compound	space group	case	theory	remark	calculated band gap [eV]
monoclinic TlMoOCl₄	C2	under uniaxial strain of +3% in the [001] direction, other dimensions fixed	hybrid DFT (HSE06)	-	1.8
hexagonal MoNbC₂	P6̄2m	-	HSEsol	-	0.0
LaAuSe2	Pnnm	on the lattice of LaAuS2	MN15-L	-	1.5
monoclinic TiCoScSi₂	C2/m	under biaxial strain of +3% in the (100) plane	DFT (r2SCAN)	-	0.0
orthorhombic AtIBr₂	Cmc2₁	external pressure of 4 GPa	HSE06+D3(BJ)	doubtful: this method may have relaxed the cell to another structure than the given one	1.5
LuBiO2	R-3m	-	hybrid DFT (HSE06)	-	0.0
rhombohedral COS	R3m	external pressure of 3 GPa	DFT (LDA)	-	3.8
monoclinic Nb₁₂O₂₉	C2/m	-	vdW-DF3-opt2	-	0.0
Ti3Si5Ge	C2	-	HSE12	-	0.0
orthorhombic Cu₂K₄AsSb	Amm2	under uniaxial strain of -3% in the [100] direction, other dimensions fixed	hybrid DFT (HSE06)	-	1.8
monoclinic AlWMo₄	C2/m	-	DFT (r2SCAN)	-	0.0
tetragonal Ni₂SSe	P4₂/mcm	-	hybrid DFT (HSE06)	doubtful	0.8
orthorhombic WNbB₂	Amm2	-	vdW-DF-cx	-	0.0
monoclinic Zn₁₃Fe	C2/m	under biaxial strain of -1.2% in the (001) plane	DFT (r2SCAN)	-	0.0
cubic FeCaSrMgO₆	F4̄3m	-	DFT (r2SCAN)	-	0.0
orthorhombic HfY₂O₅	Cmcm	under biaxial strain of +1.2% in the (001) plane	PBE0@PBE	-	6.5